Y6O8(O2) (C2/m) was studied in r2SCANh, where its calculated minimum direct band gap equals 5.33 eV, its calculated band gap including spin-orbit coupling equals 5.18 eV, its ρ equals 5.44 g/cc and its energy relative to competing phases equals 61 meV atom⁻¹.
Within HSE06, SnS6 (P-1) is found to have a calculated minimum direct band gap of 1.76 eV.